DFT results

bare W(100) surface, one impact of a neutral 15 eV He atom, incident along the normal, on a line that passes 1.63 Å from W at the top and 1.06 Å from W 1.5 Å below the top, slab at 0 K
functional: r²SCAN molecular dynamics
remark: not checked against measurements; one trajectory, not a mean
kinetic energy E_k of He after scattering from the surface: 5.90 eV
ratio of outgoing to incoming kinetic energy for scattered helium: 39.3 %
polar exit angle θ_f of scattered He, measured from the normal: 13 °
scattering angle of reflected He relative to the incident direction: 167 °